Calculated properties

At the MS1 level, Sn substituting for Mg (11-fold site) in Mg4Ag2Cu in R-3m (1 in 16) (remark: doubtful: it includes the strain energy of another functional's geometry) shows a ΔE_sub of -0.23 eV.

At the HSE12s+SOC level, the (100) surface of Mg2Cd2ZnS5 in Imm2 (4.0 Å film) shows an electron affinity of 3.23 eV.